Calculated properties

Task: estimate the r2SCAN+rVV10 result for the reaction B-N + HF → B-F + H-N of one molecule with one B-N bond in amorphous SiBCN with 8% H (modelled as Si28B24N54C8H10) (at one 1.51 Å bond picked as typical, with the attacked B bonded to 2 N and 1 C, and the leaving N to 1 B and 2 Si at angles of 124° and 140° to the bond, with the molecule beside it, before it reacts) (remark: the glass is a bond-switching model).
Answer: Bader charge of the attacked B 2.19 e, Bader charge of the leaving N -2.26 e, Bader charge of the molecule's F -0.80 e and Bader charge of the transferred H 0.74 e

Task: estimate the r2SCAN+rVV10 result for the reaction B-N + NH3 → B-NH2 + H-N of one molecule with one B-N bond in sp²-bonded amorphous BN (at one 1.5 Å bond picked as typical, with the attacked B bonded to 3 N, and the leaving N to 3 B at angles of 114° and 115° to the bond, before the molecule comes) (remark: the glass is a bond-switching model).
Answer: Bader charge of the attacked B 2.27 e and Bader charge of the leaving N -2.27 e